Simulation summary

According to r²SCAN, a Zn atom (bonded to 4 O; 3.19 Å from the defect) at an O vacancy (charge +2; the missing O was bonded to 2 In and 2 Zn; nearest metals Zn at 2.3 Å, Zn at 2.4 Å, In at 2.5 Å, In at 2.6 Å and Zn at 2.9 Å) in amorphous indium-zinc oxide (1:3 In:Zn) (remark: not checked against measurements; a learned potential made the glass; without the cell's charged background, about 0.2 eV higher per unit of positive charge; with the core hole its sign may differ) has an initial-state Zn 1s binding-energy shift (relative to its element's mean in the defect-free film) of 0.01 eV and an initial-state Zn 1s binding-energy shift (relative to the same atom without the defect) of 0.18 eV.
At the r²SCAN level, a Zn atom (bonded to 4 O; 3.61 Å from the defect) at an O vacancy with one H 3.5 Å away (charge -1; as H on metal; the missing O was bonded to 1 In and 3 Zn; the metals nearest to the vacant site are In at 1.6 Å, In at 1.8 Å, Zn at 2.0 Å, Zn at 3.6 Å and In at 3.9 Å) in a-InGaZnO₄ cooled at a rate of 270 × 10¹² K/s (remark: not checked against measurements; a learned potential made the glass; metals trap two of the electrons, and in HSE06 such forms are almost never as stable as charge +1; includes a lasting rearrangement of the glass; without the cell's charged background, about 0.2 eV higher per unit of positive charge; with the core hole its sign may differ) shows an initial-state Zn 1s binding-energy shift (relative to its element's mean in the defect-free film) of -0.39 eV and an initial-state Zn 1s binding-energy shift (relative to the same atom without the defect) of -0.34 eV.
According to r²SCAN, a Zn atom (bonded to 3 O; to 4 O without the defect; 2.11 Å from the defect) at an O vacancy holding one H (charge -1; as H on metal; the missing O was bonded to 1 Ga and 3 Zn; nearest metals Zn at 1.3 Å, Ga at 1.7 Å, Zn at 2.0 Å, Zn at 2.1 Å and Zn at 3.2 Å) in amorphous gallium-zinc oxide (1:2 Ga:Zn) (remark: not checked against measurements; a learned potential made the glass; it may ionize in a larger cell; metals trap two of the electrons, and in HSE06 such forms are almost never as stable as charge +1; without the cell's charged background, about 0.2 eV higher per unit of positive charge; with the core hole its sign may differ) has an initial-state Zn 1s binding-energy shift (relative to its element's mean in the defect-free film) of 0.81 eV and an initial-state Zn 1s binding-energy shift (relative to the same atom without the defect) of 0.55 eV.
According to r²SCAN, a Zn atom (bonded to 4 O; 3.08 Å from the defect) at interstitial H (charge -1; as a hydroxyl; nearest metals Ga at 2.3 Å, Ga at 2.4 Å, Ga at 2.6 Å, Ga at 2.7 Å and Zn at 3.1 Å) in amorphous gallium-zinc oxide (5:1 Ga:Zn) (remark: not checked against measurements; a learned potential made the glass; metals trap two of the electrons; without the cell's charged background, about 0.2 eV higher per unit of positive charge; with the core hole its sign may differ) has an initial-state Zn 1s binding-energy shift (relative to its element's mean in the defect-free film) of -0.30 eV and an initial-state Zn 1s binding-energy shift (relative to the same atom without the defect) of 0.19 eV.
According to r²SCAN, a Zn atom (neighbours O at 2.01, 2.02, 2.04 and 2.07 Å; H at 1.69 Å; nearest metal Ga at 2.76 Å; 1.69 Å from the defect) at interstitial H (charge -1; as H on metal; nearest metals Zn at 1.7 Å, Ga at 1.7 Å, Zn at 2.5 Å, Zn at 2.9 Å and Zn at 3.1 Å) in amorphous In-Ga-Zn oxide (In:Ga:Zn = 1:3:6) (remark: not checked against measurements; a learned potential made the glass; usually not the lowest form at this charge; without the cell's charged background, about 0.2 eV higher per unit of positive charge; with the core hole its sign may differ) has an initial-state Zn 1s binding-energy shift (relative to its element's mean in the defect-free film) of -0.13 eV and an initial-state Zn 1s binding-energy shift (relative to the same atom without the defect) of -0.39 eV.
At the r²SCAN level, a Zn atom (bonded to 4 O; to 5 O without the defect; 2.57 Å from the defect) at an O vacancy with one H 3.6 Å away (charge -1; as H on metal; the missing O was bonded to 2 In and 1 Zn; the metals nearest to the vacant site are In at 1.6 Å, In at 2.1 Å, In at 2.2 Å, Zn at 2.6 Å and Zn at 3.1 Å) in amorphous indium gallium zinc oxide with an atomic ratio of In:Ga:Zn = 3:1:1 (remark: not checked against measurements; a learned potential made the glass; it may ionize in a larger cell; metals trap two of the electrons, and in HSE06 such forms are almost never as stable as charge +1; without the cell's charged background, about 0.2 eV higher per unit of positive charge; with the core hole its sign may differ) shows an initial-state Zn 1s binding-energy shift (relative to its element's mean in the defect-free film) of 0.60 eV and an initial-state Zn 1s binding-energy shift (relative to the same atom without the defect) of 0.46 eV.
According to r²SCAN, a Zn atom (neighbours O at 1.89, 1.97, 1.98 and 2.00 Å; nearest metal Zn at 2.66 Å) in amorphous indium gallium zinc oxide with an atomic ratio of In:Ga:Zn = 1:2:1 (pristine, quenched model 7) (remark: not checked against measurements; a learned potential made the glass) has an initial-state Zn 1s binding-energy shift (relative to its element's mean in the defect-free film) of 0.21 eV.
At the r²SCAN level, a Zn atom (bonded to 4 O; 2.86 Å from the defect) at an O vacancy holding one H (charge +1; as H on metal; the missing O was bonded to 2 In and 2 Zn; nearest metals Zn at 1.8 Å, In at 2.2 Å, In at 2.2 Å, Zn at 2.9 Å and Zn at 3.5 Å) in amorphous In-Ga-Zn oxide (In:Ga:Zn = 5:1:3) (remark: not checked against measurements; a learned potential made the glass; without the cell's charged background, about 0.2 eV higher per unit of positive charge; with the core hole its sign may differ) shows an initial-state Zn 1s binding-energy shift (relative to its element's mean in the defect-free film) of 0.28 eV and an initial-state Zn 1s binding-energy shift (relative to the same atom without the defect) of 0.11 eV.
According to r²SCAN, a Zn atom (bonded to 4 O; 2.72 Å from the defect) at interstitial H (charge -1; as a hydroxyl; nearest metals Zn at 2.6 Å, Ga at 2.6 Å, Zn at 2.7 Å, Zn at 2.8 Å and Ga at 2.9 Å) in amorphous Ga-Zn oxide (Ga:Zn = 1:1) (remark: not checked against measurements; a learned potential made the glass; metals trap two of the electrons; without the cell's charged background, about 0.2 eV higher per unit of positive charge; with the core hole its sign may differ) has an initial-state Zn 1s binding-energy shift (relative to its element's mean in the defect-free film) of -0.12 eV and an initial-state Zn 1s binding-energy shift (relative to the same atom without the defect) of 0.05 eV.
At the r²SCAN level, a Zn atom (bonded to 4 O; 3.41 Å from the defect) at an O vacancy holding one H (charge -1; as H on metal; the missing O was bonded to 1 In and 2 Zn; nearest metals Zn at 1.9 Å, Zn at 2.0 Å, In at 2.4 Å, In at 2.7 Å and Zn at 2.8 Å) in amorphous indium gallium zinc oxide with an atomic ratio of In:Ga:Zn = 5:1:6 (remark: not checked against measurements; a learned potential made the glass; metals trap two of the electrons, and in HSE06 such forms are almost never as stable as charge +1; without the cell's charged background, about 0.2 eV higher per unit of positive charge; with the core hole its sign may differ) shows an initial-state Zn 1s binding-energy shift (relative to its element's mean in the defect-free film) of -0.04 eV and an initial-state Zn 1s binding-energy shift (relative to the same atom without the defect) of 0.00 eV.
At the r²SCAN level, a Zn atom (bonded to 4 O; 3.68 Å from the defect) at an O vacancy (charge +2; the missing O was bonded to 2 In and 2 Zn; nearest metals Zn at 1.9 Å, In at 1.9 Å, Zn at 2.0 Å, In at 2.5 Å and Zn at 3.0 Å) in amorphous In-Zn oxide (In:Zn = 1:2) (remark: not checked against measurements; a learned potential made the glass; without the cell's charged background, about 0.2 eV higher per unit of positive charge; with the core hole its sign may differ) shows an initial-state Zn 1s binding-energy shift (relative to its element's mean in the defect-free film) of 0.11 eV and an initial-state Zn 1s binding-energy shift (relative to the same atom without the defect) of -0.22 eV.
According to r²SCAN, a Zn atom (bonded to 3 O; to 4 O without the defect; 1.94 Å from the defect) at an O vacancy with one H 2.0 Å away (charge -1; as H on metal; the missing O was bonded to 1 In and 3 Zn; the metals nearest to the vacant site are In at 1.6 Å, Zn at 1.9 Å, Zn at 2.1 Å, Zn at 2.6 Å and Zn at 3.3 Å) in amorphous indium-zinc oxide (1:1 In:Zn) (remark: not checked against measurements; a learned potential made the glass; it may ionize in a larger cell; metals trap two of the electrons, and in HSE06 such forms are almost never as stable as charge +1; without the cell's charged background, about 0.2 eV higher per unit of positive charge; with the core hole its sign may differ) has an initial-state Zn 1s binding-energy shift (relative to its element's mean in the defect-free film) of 0.65 eV and an initial-state Zn 1s binding-energy shift (relative to the same atom without the defect) of 0.63 eV.